Computed values

Mo2N in I4_1/amd, tetragonal, freestanding 0.85 nm thick membrane with (100) surface orientation, made, 4 atomic layers
functional: r2SCAN
remark: not checked against measurements
formation energy per atom relative to the parent bulk crystal at 0 K: 0.346 eV atom⁻¹
effective surface energy γ_eff at 0 K (excess energy per nominal area): 1.97 J/m2

Ru2Al3 in I4/mmm, tetragonal, isolated [110] wire in vacuum, 0.77 nm in diameter,, 15 atoms per repeat, as Al9Ru6
functional: PBEsol on rescaled r²SCAN geometries
remark: not checked against measurements
formation energy per atom relative to the parent bulk crystal at 0 K: 1.022 eV atom⁻¹
effective surface energy γ_eff at 0 K (excess energy per nominal area): 2.34 J/m2

Cu2Al3 in P-3m1, free-standing 0.62 nm diameter [10-10] nanowire, 15 atoms per repeat, as Al9Cu6
functional: RPBE on rescaled r²SCAN geometries
remark: not checked against measurements; run without spin, though it may be magnetic
formation energy per atom relative to the parent bulk crystal at 0 K: 0.712 eV atom⁻¹
effective surface energy γ_eff at 0 K (excess energy per nominal area): 1.18 J/m2

OsAl in Pm-3m, cubic, isolated [111] wire in vacuum, 0.81 nm in diameter,, 20 atoms per repeat, as Al10Os10
functional: PBEsol on rescaled r²SCAN geometries
remark: not checked against measurements; partly reconstructed from the ideal cut
formation energy per atom relative to the parent bulk crystal at 0 K: 1.179 eV atom⁻¹
effective surface energy γ_eff at 0 K (excess energy per nominal area): 2.85 J/m2

HfN in Fm-3m, cubic, freestanding 0.48 nm thick membrane with (110) surface orientation, made, 3 atomic layers
functional: PBEsol on rescaled r²SCAN geometries
remark: not checked against measurements
formation energy per atom relative to the parent bulk crystal at 0 K: 0.931 eV atom⁻¹
effective surface energy γ_eff at 0 K (excess energy per nominal area): 3.14 J/m2

VSi2 in P6_222, hexagonal, freestanding 1.07 nm thick membrane with (10-11) surface orientation, made, 23 atomic layers, both faces Si-terminated and cut 0.60 Å above the next Si layer
functional: RPBE on rescaled r²SCAN geometries
remark: not checked against measurements
energy per atom relative to the bulk crystal at 0 K (excess atoms referenced to diamond-structure Si): 0.278 eV atom⁻¹
excess energy per unit nominal surface area at 0 K with diamond-structure silicon as the reference for surplus atoms: 1.87 J/m2

Pd2Al3 in P-3m1, trigonal, freestanding 1.48 nm thick membrane with (11-20) surface orientation, made, 7 atomic layers
functional: PBEsol on rescaled r²SCAN geometries
remark: not checked against measurements
formation energy per atom relative to the parent bulk crystal at 0 K: 0.207 eV atom⁻¹
effective surface energy γ_eff at 0 K (excess energy per nominal area): 1.55 J/m2